Computed values

1. MgCd3ZnTe5 (R3m): PET-OMat-S+D3(BJ) (machine-learned potential) lowest zone-center optical phonon frequency (negative if imaginary) 18.26 1/cm
2. RbBrF2 (R-3m): PET-MAD-S 1.6 (machine-learned potential) lowest zone-center optical phonon frequency (negative if imaginary) 71.59 1/cm
3. LaMn6Sn4Ge2 (P6/mmm): MACE-MPA-0 (machine-learned potential) lowest zone-center optical phonon frequency (negative if imaginary) 73.33 1/cm
4. Rb2Se5 (C2/m): PBEsol lowest zone-center optical phonon frequency (negative if imaginary) 41.10 1/cm
5. Ni3CuAl2 (P4/mmm): PBEsol lowest zone-center optical phonon frequency (negative if imaginary) 148.3 1/cm
6. TaMoS4 (Pc): rVV10 lowest zone-center optical phonon frequency (negative if imaginary) 104.5 1/cm
7. TiNbCN (I4_1md): SevenNet-0 (machine-learned potential) lowest zone-center optical phonon frequency (negative if imaginary) 133.4 1/cm
8. TeSO4 (Ima2): MACE-MPA-0 (machine-learned potential) lowest zone-center optical phonon frequency (negative if imaginary) 42.99 1/cm
9. MoAlN2 (P3m1): SevenNet-l3i5 (machine-learned potential) lowest zone-center optical phonon frequency (negative if imaginary) 117.0 1/cm
10. LaPdNiSb2 (P4/nmm): PBEsol lowest zone-center optical phonon frequency (negative if imaginary) 25.38 1/cm
11. Ta3MoN4 (P2/m): r²SCAN lowest zone-center optical phonon frequency (negative if imaginary) 69.98 1/cm
12. Y2Ni6B (Fm-3m): MACE-MPA-0 (machine-learned potential) lowest zone-center optical phonon frequency (negative if imaginary) 54.34 1/cm
13. Sc3As2Se (Immm): PET-OMat-S (machine-learned potential) lowest zone-center optical phonon frequency (negative if imaginary) 106.6 1/cm
14. Ta4VMn5 (P4/mmm): PET-OMat-S (machine-learned potential) lowest zone-center optical phonon frequency (negative if imaginary) 50.02 1/cm
15. Ba2Pt2Al (R-3m): PBEsol lowest zone-center optical phonon frequency (negative if imaginary) 48.80 1/cm
16. YCuP (P-6m2): PBEsol lowest zone-center optical phonon frequency (negative if imaginary) 146.9 1/cm
17. HfPtCuIn (F-43m): PET-OMat-S (machine-learned potential) lowest zone-center optical phonon frequency (negative if imaginary) 86.17 1/cm
18. Pt2Cu5Ge (Pbam): PBEsol lowest zone-center optical phonon frequency (negative if imaginary) 50.71 1/cm
19. In2AlAs3 (P-3m1): PBEsol lowest zone-center optical phonon frequency (negative if imaginary) 48.74 1/cm
20. BaCaCdPAs (Cmc21): PBEsol lowest zone-center optical phonon frequency (negative if imaginary) 59.88 1/cm
21. InRhF6 (C2/m): rVV10 lowest zone-center optical phonon frequency (negative if imaginary) 91.07 1/cm
22. SrLaSi4 (I-4m2): MACE-MPA-0 (machine-learned potential) lowest zone-center optical phonon frequency (negative if imaginary) 102.1 1/cm
23. HfZrS3Se (C2/m): rVV10 lowest zone-center optical phonon frequency (negative if imaginary) 24.21 1/cm
24. Mg3Y3PdCu2 (P-62m): SevenNet-0 (machine-learned potential) lowest zone-center optical phonon frequency (negative if imaginary) 69.02 1/cm